{"formula": "amorphous InGaZnO4 of low density (4.75 g/cm³)", "case": "O atom (bonded to 1 In and 2 Ga; 3.41 Å from the defect) at an O vacancy (charge +2; the missing O was bonded to 1 In, 1 Ga and 2 Zn; nearest metals Zn at 2.0 Å, Ga at 2.1 Å, Zn at 2.1 Å, In at 2.9 Å and Zn at 3.1 Å)", "xc": "DFT (r2SCAN)", "remark": "not checked against measurements; a learned potential made the glass; without the cell's charged background, about 0.2 eV higher per unit of positive charge; with the core hole its sign may differ", "initial-state O 1s binding-energy shift (relative to its element's mean in the defect-free film) [eV]": 0.24, "initial-state O 1s binding-energy shift (relative to the same atom without the defect) [eV]": -0.14}